Simulation summary

At the r2SCAN+rVV10 level, monoclinic TiOS in No. 11 shows a theoretical single-layer band gap of 0.92 eV.

At the r2SCAN+rVV10 with HSE06 band edges level, an interstitial Cu atom (Cu$_\text{i}$) in alpha-beryllium iodide (reservoirs: phases into which the host would decompose) shows a formation energy in the +1 charge state with the Fermi level at the valence band maximum of -0.13 eV, a formation energy in the 0 charge state with the Fermi level at the valence band maximum of 3.24 eV, a formation energy in the -1 charge state with the Fermi level at the valence band maximum of 5.94 eV and a formation energy in the -2 charge state with the Fermi level at the valence band maximum of 10.95 eV.

According to HSE06, a Mg substitutional on Ga (Mg$_\text{Ga}$) in CuAu-I ordered InGaAs$_{2}$ has a (0/−1) acceptor level above the valence band of 0.02 eV and a (0/−1) acceptor level below the conduction band of 0.68 eV.

At the r2SCAN level, a (10$\bar{1}$0)-oriented surface of hexagonal ErRhSn in No. 189 (top layer half a plane of ErRhSn, then Sn) shows an average surface stress (f$_{xx}$ + f$_{yy}$)/2 (positive in tension) of 1.0 N/m.